Within rev-vdW-DF2, Al in place of one Rh atom 2.3 Å below the Al/Rh-terminated RhAl(110) surface (remark: this method missed its lab check on pure metals; reference state: run without spin, though it may be magnetic) is found to have a segregation energy E_seg with respect to the same type of site at a depth of 4.3 Å (negative if this site is favoured) of -0.82 eV.

Within r2SCAN ΔSCF on r2SCAN+rVV10 geometries, a Ru atom (in C8H8O2Ru; bonded to 6 C, and to O of the surface) of the adsorbed product of the step Ru(chd)(CO)3 → Ru(chd)(CO)2* + CO (chd = 1,3-cyclohexadiene) on α-cristobalite SiO2(101) with 4.9 single silanols per nm² (coverage 0.61 per nm²) (remark: not checked against measurements; the product may have lower forms; less sure for a transition metal in a compound) is found to have a core-level Ru 3d5/2 binding-energy shift (relative to Ru bonded to 7 C in gaseous Ru(chd)(CO)3) of -0.94 eV, an initial-state part of the Ru 3d5/2 shift (relative to Ru bonded to 7 C in gaseous Ru(chd)(CO)3) of -0.47 eV and a final-state (screening) part of the Ru 3d5/2 shift (relative to Ru bonded to 7 C in gaseous Ru(chd)(CO)3) of -0.47 eV.

An O atom (bonded to 1 In, 1 Ga and 2 Zn at 1.91 to 2.20 Å) in amorphous In-Ga-Zn oxide (In:Ga:Zn = 1:3:2) (defect-free, quenched sample 7) was studied in LAK on r2SCAN geometries (remark: such values missed their lab check; a learned potential made the glass), where its oxygen-17 quadrupolar coupling C_Q equals -2.96 MHz.

Within B2GP-PLYP-D3(BJ)//ωB97X-D3(BJ), the polar dissociation of an isolated VOCl molecule to VO⁺ and Cl⁻ by electron impact (remark: not checked against measurements) is found to have a thermodynamic threshold energy at 0 K of 8.15 eV.

Y/P co-substituted HfO2 (monoclinic, P21/c) with cation fractions of 9.38% and 9.38%, respectively (stress-free, Hf26Y3P3O64 SQS supercell, one configuration) was studied in r2SCAN meta-GGA (remark: not checked against measurements), where its theoretical bandgap (counting any defect levels) equals 4.32 eV.

Within HSE06 ΔSCF on r2SCAN+rVV10 geometries, an O atom (in C5H13O2Si; bonded to C and Si, and to Hf of the surface; one of 2 alike) of the adsorbed product of the step O-H* + Si(nPr)(OMe)3 → O-Si(nPr)(OMe)2* + MeOH on HfO2(-111) (monoclinic, hydroxylated, 2.3 terminal OH nm⁻² + 2.3 bridging OH nm⁻²) (adsorbate coverage of 0.76 per nm²) (remark: not checked against measurements; the product may have lower forms) is found to have a core-level O 1s binding-energy shift (relative to O bonded to C and Si in gaseous Si(nPr)(OMe)3) of -0.49 eV.

An O atom (bonded to 2 In, 1 Ga and 1 Zn; 3.19 Å from the defect) at an O vacancy holding two H (charge 0; as two H on metals; the missing O was bonded to 3 In and 1 Zn; nearest metals In at 2.1 Å, In at 2.3 Å, Zn at 2.3 Å, In at 2.4 Å and Zn at 2.9 Å) in amorphous InGaZnO4 was studied in LAK on r2SCAN geometries (remark: such values missed their lab check; a learned potential made the glass; includes a lasting rearrangement of the glass), where its oxygen-17 quadrupolar coupling C_Q equals -2.60 MHz.

The mean spectrum of 8 random O atoms in amorphous In-Ga-Zn oxide (In:Ga:Zn = 3:1:2) (defect-free, quenched sample 2, 1 eV broadening, energy scale calibrated to ZnO's measured peak) was studied in r2SCAN with half a core hole (remark: such values missed their lab check; a learned potential made the glass), where its oxygen K-edge XAS onset (0.25 Mb cross-section threshold) equals 531.80 eV, its centre of gravity of the oxygen K-edge X-ray absorption spectrum over 528–548 eV equals 538.68 eV, its oxygen K-edge absorption peak energy (1st of 3 peaks) equals 534.6 eV, its O K-edge absorption peak energy (2nd of 3 peaks) equals 536.9 eV and its energy of the 3rd of 3 absorption maxima at the oxygen K edge equals 546.4 eV.

A C atom (bonded to 3 H and N; one of 6 alike) of intact adsorbed HfCp(NMe2)3 on bare Ru(0001) (coverage 0.99 per nm²) was studied in r2SCAN+rVV10, where its min. C-H bond distance equals 1.09 Å, its maximum bond distance r_max(C–H) equals 1.12 Å, its C–N bond length equals 1.46 Å and its vertical position with respect to the top non-H surface atom prior to adsorption equals 2.7 Å.

The reaction ZnI2* → Zn vacancy + ZnI2(g) at a top Zn atom (originally bonded to 5 F) on ZnF2(110) surface (A = 1.65 nm² per surface cell) was studied in HSE06-D3(BJ)//r2SCAN+rVV10 (remark: not checked against measurements; a state may be metastable), where its ΔE_des of the etch product equals 2.48 eV.

Bi_5 cluster adsorbed on Mo(110) (lowest-energy geometry found, no chemical reaction with the support) was studied in r2SCAN+rVV10 (remark: this method missed its lab check; a larger cell may hold a lower, longer shape), where its energy gain per atom on clustering of isolated adatoms (positive if clustering is favourable) equals -0.12 eV, its E_detach (one atom to an isolated adatom) equals -0.07 eV, its mean adsorption energy per atom relative to free atoms (positive = exothermic) equals 4.27 eV and its ΔE of fission into supported clusters of size 3 and 2 equals -0.13 eV.

Within rev-vdW-DF2//r2SCAN+rVV10, the reaction RuO4 → RuO3* + O* at a full inhibitor layer of 1-hexyne (bound by BuCCH → C6H9* + ½ H2; 6.1 per nm²), less one molecule per cell, on bare (111) face of copper (slab cell with a surface area of 1.48 nm²) (remark: not checked against measurements) is found to have an E(adsorbed products) − E(separated reactants) of -2.26 eV.